Relaxed structures from a DFT study of N on O's site near the interface of SiO2 on the polar faces of GaN

They can include metastable forms and reference structures, such as a clean host or a free molecule. Learned potentials proposed many of the starting structures, and made any amorphous part.

A periodic cell (Ga158H12N151O145Si66, charge -1), relaxed in HSE06:
532
Lattice="11.0371 11.4701 0 -11.9201 11.4701 0 0.483 -0.349 25.1699" pbc="T T T"
N -9.18 8.864 0.444
N -3.02 7.22 0.512
N 2.305 8.865 0.452
N -3.463 18.688 0.515
N -6.887 11.129 0.614
N 4.592 11.13 0.62
N -2.1 4.2 0.712
N 3.225 5.749 0.725
N 0.119 6.496 0.727
N -6.069 8.025 0.698
N 5.41 8.026 0.702
N -2.54 15.667 0.711
N 2.78 17.219 0.724
N -0.325 17.964 0.728
N -0.769 9.578 0.834
N -5.674 16.362 0.755
N 5.804 16.365 0.754
N -1.217 21.045 0.839
N -1.171 1.204 0.917
N 1.007 3.482 0.86
N -3.761 10.366 0.858
N 7.716 10.367 0.861
N -10.037 11.938 0.866
N 1.448 11.945 0.857
N -1.609 12.673 0.916
N -4.726 13.409 0.909
N 6.752 13.411 0.912
N 0.567 14.952 0.858
N -7.813 14.205 0.971
N 3.666 14.205 0.975
Ga -7.41 9.366 1.215
Ga 4.073 9.362 1.228
Ga -3.468 5.45 1.267
Ga 1.882 7.076 1.27
Ga -1.225 7.75 1.257
Ga -4.283 8.561 1.327
Ga 7.198 8.559 1.33
Ga -10.453 10.099 1.321
Ga 1.029 10.102 1.32
Ga -8.206 12.365 1.346
Ga -3.911 16.916 1.266
Ga 1.437 18.551 1.266
Ga -1.669 19.218 1.259
Ga -2.504 2.447 1.443
Ga 2.762 4.008 1.436
Ga -0.356 4.754 1.366
Ga 4.998 6.213 1.376
Ga -5.17 11.596 1.386
Ga 6.315 11.598 1.396
Ga 3.275 12.368 1.362
Ga -2.948 13.916 1.441
Ga 2.32 15.482 1.44
Ga -0.8 16.224 1.367
Ga 4.554 17.689 1.375
Ga 0.561 1.714 1.501
Ga -2.027 10.902 1.495
Ga 9.453 10.904 1.499
Ga 0.12 13.187 1.502
Ga -6.046 14.668 1.53
Ga 5.435 14.671 1.531
N -1.231 7.787 3.247
N -7.392 9.328 3.222
N 4.089 9.329 3.228
N -1.674 19.255 3.25
N -0.336 4.735 3.325
N -3.424 5.508 3.259
N -6.496 6.267 3.316
N 4.983 6.267 3.318
N 1.896 7.058 3.254
N -4.292 8.546 3.281
N 7.187 8.546 3.285
N 1.02 10.081 3.284
N -5.172 11.601 3.349
N -8.246 12.371 3.335
N 3.234 12.372 3.34
N -0.777 16.204 3.325
N -3.865 16.977 3.26
N 1.453 18.527 3.252
N 0.576 21.548 3.287
N 0.579 1.689 3.424
N -2.531 2.45 3.396
N 2.763 3.989 3.371
N -2.064 10.856 3.42
N 9.414 10.856 3.424
N 6.307 11.602 3.355
N 0.139 13.158 3.423
N -2.972 13.919 3.394
N -6.056 14.672 3.444
N 5.422 14.673 3.444
N 2.321 15.459 3.373
Ga 3.213 5.78 3.949
Ga 0.117 6.533 3.904
Ga -2.976 7.272 3.936
Ga -6.07 8.062 3.921
Ga 5.411 8.059 3.925
Ga -9.133 8.826 3.931
Ga 2.345 8.826 3.933
Ga -0.739 9.551 3.945
Ga 2.77 17.253 3.948
Ga -0.324 18.004 3.904
Ga -3.417 18.74 3.939
Ga -1.181 21.02 3.948
Ga -1.193 1.181 4.025
Ga 0.997 3.484 3.996
Ga -2.107 4.252 3.963
Ga -5.167 5.01 3.98
Ga -3.847 10.325 3.968
Ga 7.633 10.324 3.973
Ga -6.94 11.09 3.957
Ga 4.541 11.089 3.965
Ga -10.012 11.856 3.963
Ga 1.466 11.857 3.967
Ga -1.636 12.651 4.023
Ga -4.734 13.38 4.009
Ga 6.746 13.382 4.013
Ga -7.842 14.158 4.001
Ga 3.638 14.162 4.005
Ga 0.554 14.955 3.998
Ga -2.55 15.722 3.964
Ga -5.608 16.477 3.98
N 0.995 3.467 5.928
N -2.11 4.25 5.914
N -5.177 5.008 5.927
N 3.226 5.768 5.895
N 0.125 6.527 5.877
N -2.975 7.281 5.899
N -6.056 8.055 5.894
N 5.423 8.054 5.898
N -9.131 8.832 5.894
N 2.348 8.833 5.895
N -0.732 9.56 5.898
N -3.846 10.327 5.924
N 7.633 10.327 5.929
N -6.936 11.094 5.923
N 4.543 11.094 5.928
N -10.028 11.855 5.918
N 1.451 11.855 5.92
N -4.749 13.391 5.945
N 6.73 13.391 5.948
N 0.553 14.938 5.928
N -2.552 15.721 5.915
N -5.618 16.478 5.928
N 2.784 17.239 5.895
N -0.317 17.997 5.878
N -3.417 18.751 5.902
N -1.175 21.03 5.902
N -1.636 12.638 5.969
N 9.842 12.638 5.972
N -7.846 14.168 5.952
N 3.633 14.169 5.955
Ga -0.333 4.736 6.528
Ga 1.904 7.042 6.503
Ga -1.21 7.795 6.534
Ga -2.066 10.822 6.539
Ga 9.413 10.822 6.544
Ga -2.984 13.927 6.533
Ga 8.496 13.927 6.535
Ga -0.775 16.207 6.529
Ga 1.462 18.514 6.504
Ga -1.652 19.265 6.537
Ga 0.594 1.676 6.564
Ga 2.748 3.998 6.555
Ga -3.428 5.514 6.589
Ga 4.981 6.275 6.571
Ga -4.294 8.55 6.564
Ga 7.186 8.55 6.57
Ga -7.369 9.315 6.57
Ga 4.11 9.314 6.573
Ga 1.013 10.085 6.572
Ga -5.168 11.603 6.562
Ga 6.312 11.603 6.567
Ga -8.272 12.367 6.552
Ga 3.207 12.367 6.555
Ga 0.151 13.147 6.563
Ga -6.066 14.691 6.552
Ga 5.414 14.693 6.554
Ga 2.306 15.47 6.555
Ga -3.87 16.984 6.591
Ga 4.539 17.747 6.569
Ga 0.572 21.555 6.573
N 1.927 7.045 8.431
N 1.484 18.516 8.432
N 0.607 1.667 8.52
N 2.717 4.01 8.495
N -0.339 4.714 8.471
N 4.987 6.271 8.534
N -1.217 7.798 8.487
N -4.283 8.554 8.528
N 7.195 8.556 8.535
N -7.354 9.315 8.544
N 4.126 9.314 8.548
N 1.014 10.091 8.548
N -2.043 10.809 8.487
N 9.434 10.808 8.493
N -5.158 11.608 8.518
N 6.322 11.608 8.523
N -8.279 12.371 8.503
N 3.2 12.371 8.505
N 0.165 13.138 8.519
N -3.001 13.924 8.459
N 8.479 13.923 8.462
N -6.078 14.7 8.499
N 5.401 14.7 8.501
N 2.274 15.48 8.495
N -0.781 16.185 8.471
N 4.545 17.742 8.532
N -1.659 19.268 8.491
N 0.573 21.562 8.55
N -3.449 5.508 8.552
N -3.891 16.979 8.554
Ga 0.157 6.519 8.996
Ga -1.653 12.642 9.005
Ga 9.827 12.642 9.008
Ga -0.285 17.99 8.999
Ga -2.108 4.22 9.123
Ga 2.331 8.794 9.138
Ga -6.935 11.132 9.12
Ga 4.545 11.132 9.121
Ga -4.758 13.419 9.123
Ga 6.722 13.418 9.126
Ga -7.871 14.197 9.061
Ga 3.606 14.198 9.057
Ga -2.55 15.691 9.123
Ga 1.891 20.266 9.141
Ga 0.975 3.458 9.183
Ga 3.213 5.771 9.176
Ga -2.969 7.282 9.191
Ga -6.02 8.026 9.201
Ga 5.46 8.023 9.205
Ga -0.732 9.542 9.203
Ga -3.805 10.34 9.153
Ga 7.673 10.34 9.163
Ga -10.012 11.865 9.229
Ga 1.464 11.865 9.224
Ga 0.531 14.929 9.184
Ga -5.659 16.453 9.241
Ga 5.821 16.456 9.238
Ga 2.771 17.243 9.174
Ga -3.41 18.752 9.197
Ga -1.172 21.012 9.206
N 0.22 6.519 10.86
N -1.688 12.652 10.878
N 9.793 12.652 10.883
N -7.933 14.226 10.942
N 3.545 14.228 10.94
N -0.222 17.989 10.863
N -2.124 4.204 11.059
N 3.225 5.764 11.098
N 2.373 8.8 11.085
N -3.734 10.366 11.095
N 7.742 10.368 11.109
N -6.945 11.15 11.099
N 4.533 11.149 11.102
N -4.796 13.428 11.069
N 6.682 13.426 11.073
N -2.565 15.676 11.058
N 2.783 17.234 11.095
N 1.933 20.27 11.088
N 0.895 3.427 11.202
N -2.97 7.267 11.166
N 5.482 8.05 11.223
N -5.996 8.052 11.217
N -0.687 9.484 11.244
N 0.452 14.897 11.204
N -3.413 18.739 11.173
N -1.129 20.954 11.246
N -9.987 11.875 11.283
N 1.488 11.875 11.277
N -5.707 16.423 11.254
N 5.773 16.426 11.251
Ga -7.35 9.342 11.469
Ga 4.127 9.339 11.465
Ga -0.376 4.841 11.597
Ga -2.999 13.885 11.649
Ga -0.82 16.313 11.601
Ga 0.435 1.57 11.697
Ga -1.133 7.592 11.662
Ga -1.94 10.908 11.663
Ga 9.54 10.908 11.669
Ga -5.118 11.628 11.678
Ga 6.358 11.629 11.692
Ga -8.168 12.518 11.745
Ga 3.305 12.517 11.726
Ga -0.011 13.04 11.698
Ga 8.482 13.883 11.652
Ga -6.205 14.584 11.728
Ga 5.276 14.589 11.718
Ga -1.574 19.063 11.667
Ga 2.715 3.994 11.785
Ga -3.459 5.448 11.765
Ga 1.891 6.998 11.775
Ga 2.272 15.467 11.781
Ga -3.902 16.916 11.766
Ga 1.451 18.47 11.778
Ga -4.207 8.621 11.868
Ga 7.269 8.619 11.878
Ga 1.097 10.033 11.919
Ga 0.656 21.503 11.927
Ga 4.909 6.265 11.965
Ga 4.468 17.74 11.957
O -0.855 6.039 13.046
O -1.3 17.512 13.05
O -0.938 11.819 13.159
O 10.527 11.811 13.166
O -7.053 13.509 13.201
O 4.437 13.525 13.199
H 2.725 3.924 13.313
H 1.665 6.94 13.288
H 2.284 15.395 13.31
H 1.227 18.4 13.289
O -5.25 11.32 13.415
O 6.207 11.31 13.431
O -2.953 13.474 13.41
O 8.509 13.462 13.413
O -3.288 5.294 13.552
O -3.731 16.757 13.552
O 7.399 8.947 13.667
O -4.057 8.95 13.651
O -10.004 9.758 13.667
O 1.494 9.769 13.66
O 4.778 6.386 13.787
O 4.333 17.865 13.778
Si -1.87 5.566 14.24
Si -2.078 12.406 14.231
Si 9.392 12.403 14.237
Si -2.318 17.04 14.245
Si -4.39 10.367 14.375
Si 7.08 10.365 14.389
O -2.954 11.12 14.696
O 8.51 11.121 14.711
Si -6.973 13.859 14.821
Si 4.51 13.89 14.806
O 3.129 8.047 14.935
O -7.904 10.591 14.943
O -5.873 15.074 14.88
O 5.607 15.101 14.885
O 2.669 19.515 14.941
O -1.324 4.238 14.952
Si -9.099 9.488 14.963
Si 2.391 9.481 14.952
O 3.573 10.604 14.964
O -1.763 15.719 14.962
Si 3.914 6.647 15.132
Si 3.472 18.131 15.122
O 2.816 5.45 15.311
O -1.853 6.806 15.277
O -8.42 14.36 15.329
O 3.057 14.365 15.327
O 2.377 16.927 15.306
O -2.315 18.284 15.276
O -1.327 13.147 15.45
O -0.896 1.676 15.455
O 0.983 3.486 15.693
O -5.346 10.233 15.675
O 6.124 10.252 15.703
O -6.502 12.624 15.723
O 4.979 12.66 15.726
O 0.537 14.958 15.703
Si -0.581 3.196 15.935
Si -1.032 14.667 15.941
Si 2.048 15.477 15.935
Si 2.497 3.996 15.954
O -4.103 5.823 16.031
Si -6.732 11.031 15.996
Si 4.752 11.071 15.976
O -4.564 17.291 16.02
Si -5.158 15.764 16.165
Si 6.333 15.772 16.174
O 1.541 9.592 16.305
O 1.074 21.064 16.307
Si -2.952 6.923 16.443
Si -3.419 18.39 16.442
O -6.695 6.756 16.526
O 4.766 6.755 16.546
O -3.271 8.497 16.666
O 8.179 8.496 16.671
O -4.019 14.759 16.697
O 7.456 14.751 16.708
O -0.969 9.853 16.837
O -1.429 21.304 16.855
O -6.308 15.892 17.297
O 5.184 15.902 17.31
O -1.138 3.34 17.464
O 2.624 4.113 17.528
Si -2.442 9.637 17.486
Si 0.495 9.597 17.506
Si 9.022 9.62 17.5
O -7.202 10.684 17.476
O 4.258 10.806 17.49
O -1.586 14.793 17.471
O 2.195 15.578 17.515
Si 0.049 21.085 17.53
O 8.111 10.946 17.686
O -3.332 10.963 17.666
Si 5.247 5.9 17.866
O -2.359 6.436 17.864
Si 4.829 17.396 17.853
O -2.823 17.904 17.863
Si -2.66 3.185 18.047
Si -3.12 14.642 18.047
O 0.537 8.178 18.3
O 0.113 19.658 18.325
O -10.634 10.835 18.531
O 0.897 10.804 18.528
O -4.872 6.412 18.681
O 6.589 6.398 18.684
O -3.374 13.261 18.81
O 8.133 13.27 18.817
O 4.054 5.786 18.936
Si 2.305 16.336 18.919
O 3.624 17.282 18.916
Si 2.726 4.834 18.955
O -2.068 9.192 19.005
O 9.376 9.176 19.019
Si -7.104 11.294 19.016
Si 4.453 11.282 19.025
Si -3.936 11.749 18.974
Si 7.584 11.765 18.995
O -3.126 4.341 19.094
Si -3.342 5.949 19.059
O -5.494 11.624 19.112
O -3.571 15.803 19.094
Si -3.801 17.407 19.06
O 1.449 5.815 19.176
O 5.994 11.727 19.16
N -8.017 12.606 19.24
O 1.014 17.266 19.193
O 3.565 12.616 19.286
Si 0.993 7.299 19.585
Si 0.552 18.767 19.608
O 2.799 3.674 20.027
O -7.415 9.946 19.984
O 4.04 10.035 20.002
O 2.471 15.12 19.952
Si 0.76 11.329 20.06
Si -10.701 11.369 20.075
O 2.266 8.045 20.244
O -3.305 11.081 20.323
O 8.171 11.069 20.338
O 1.213 12.868 20.277
Si -8.824 13.544 20.28
Si 2.693 13.563 20.282
O 1.818 19.465 20.306
O 1.548 1.436 20.412
O -2.873 6.605 20.448
Si -2.038 10.103 20.352
Si 9.455 10.09 20.365
O -0.763 11.082 20.508
O 10.718 11.058 20.516
O -3.335 18.063 20.452
O -0.247 7.147 20.643
O -0.71 18.579 20.636
Si -8.585 9.364 20.921
Si 2.879 9.369 20.933
O -9.784 10.438 21.024
O 1.706 10.472 21.043
Si -1.711 7.365 21.284
Si -2.167 18.816 21.283
O -2.014 8.945 21.467
O -2.466 20.396 21.474
O -8.053 13.722 21.741
O 3.521 13.66 21.665
O -6.562 11.55 22.325
O 4.911 11.52 22.355
O -8.238 8.948 22.48
O 3.251 8.931 22.461
O -1.828 6.764 22.814
Si -7.13 12.973 22.786
Si 4.389 12.958 22.81
O -2.28 18.22 22.816
O -5.745 8.981 23.439
O 5.732 8.972 23.432
O 4.952 4.545 23.499
O 1.141 7.654 23.529
O 4.486 15.962 23.51
O 0.68 19.121 23.529
O -1.694 2.244 23.635
O -0.422 4.614 23.561
O 2.338 5.053 23.582
O -5.922 13.728 23.598
O -2.129 13.712 23.628
O 5.596 13.725 23.578
O -0.86 16.075 23.558
O 1.895 16.52 23.575
O -3.113 4.426 23.65
O -4.504 6.578 23.662
O 6.972 6.582 23.667
O 0.68 12.651 23.749
O -3.558 15.887 23.654
O 1.127 1.206 23.782
O 4.26 6.948 23.832
O -3.159 8.646 23.841
O 8.323 8.646 23.849
Si 2.314 8.701 23.783
Ga -5.888 10.732 23.76
Ga 5.605 10.711 23.794
O -4.136 11.236 23.835
O 7.348 11.233 23.834
O 3.842 18.393 23.815
Si 1.841 20.185 23.771
Ga 0.775 5.904 23.932
Si -2.949 7.062 23.938
O -9.866 10.2 23.896
O 1.674 10.204 23.883
O -1.574 10.658 23.851
O 9.909 10.662 23.853
Ga 0.329 17.374 23.932
Si -3.394 18.531 23.942
O -8.204 12.459 23.981
O 3.255 12.522 23.956
Ga -5.32 15.468 23.963
Ga 6.164 15.486 23.969
Ga -0.619 0.903 24.103
Si -1.685 3.781 24.057
Si 3.785 5.406 24.096
Si -5.74 7.575 24.096
Si 5.735 7.57 24.102
Ga -1.066 12.367 24.108
Si -2.127 15.249 24.056
Si 3.343 16.868 24.096
Si -3.041 10.177 24.259
Si 8.446 10.177 24.263
Si -9.607 11.745 24.272
Si 1.879 11.753 24.267
H 1.5 3.07 25.008
H -0.342 9.35 24.989
H 1.06 14.55 25.007
H -0.784 20.82 24.994
H -4.276 13.024 25.055
H 7.208 13.025 25.057
H -7.234 13.865 25.126
H 4.23 13.872 25.131
